Calculated properties

LiSnS₂ (R-3m, no. 166), neutral interstitial Li (Liᵢ), 28-atom host supercell, chemical potentials taken from the elemental phases
functional: PET-MAD-S 1.6 (machine-learned potential)
formation energy E_f: -1.66 eV

RuPt₄ (I4/m, no. 87), neutral interstitial H atom (Hᵢ), 30-atom host supercell, Pt-rich regime
functional: PBEsol
formation energy E_f: 0.42 eV

NbW₃ (Fm-3m, no. 225), neutral Nb vacancy (V_Nb), 32-atom host supercell, W-rich regime
functional: PET-OMat-S (machine-learned potential)
formation energy E_f: 3.96 eV

Ir₂AuTe₄ (Fd-3m, no. 227), neutral Te vacancy (V_Te), 56-atom host supercell, chemical potentials taken from the elemental phases
functional: optB88-vdW
remark: doubtful: it includes the strain energy of another functional's geometry
formation energy E_f: 2.91 eV

Ca2RuRh3Si4 (P-4m2), neutral Ca vacancy, 30-atom cell, from the pure elements
functional: OFR2
remark: doubtful: it includes the strain energy of another functional's geometry
formation energy E_f: 3.64 eV

Zr₂Ru₁₂Si₇ (P-6, no. 174), neutral Si vacancy (V_Si) (3-fold site), 42-atom host supercell, chemical potentials taken from the elemental phases
functional: HSE06
remark: doubtful: it includes the strain energy of another functional's geometry
formation energy E_f: 2.73 eV

ordered CdS₀.₄Se₀.₆ (I-4m2, no. 119), neutral Cd vacancy (V_Cd) (next to 4 S), 30-atom host supercell, chemical potentials taken from the elemental phases
functional: r2SCAN
formation energy E_f: 4.53 eV

Ag₅Al (P4/mmm, no. 123), neutral Al vacancy (V_Al), 24-atom host supercell, Ag-rich regime
functional: SG4
remark: doubtful
formation energy E_f: 0.79 eV

Ca₂IrRh₃ (R-3m, no. 166), neutral Ir vacancy (V_Ir), 24-atom host supercell, chemical potentials taken from the elemental phases
functional: HSE06
remark: doubtful: it includes the strain energy of another functional's geometry
formation energy E_f: 1.37 eV

Fe₅Co₂Ni (Pm, no. 6), neutral Fe vacancy (V_Fe) (next to 6 Fe and 2 Ni), 32-atom host supercell, chemical potentials taken from the elemental phases
functional: PET-OMat-S (machine-learned potential)
formation energy E_f: 1.60 eV

CuIn2 (I41/acd), neutral Cu-on-In antisite (10-fold site), 24-atom cell, In-rich
functional: r2SCAN
formation energy E_f: 1.11 eV

Hf2TiGeO8 (Pmmm), neutral O vacancy (next to 1 Hf and 2 Ti), 36-atom cell, from the pure elements
functional: r²SCAN+D3(BJ)
formation energy E_f: 5.91 eV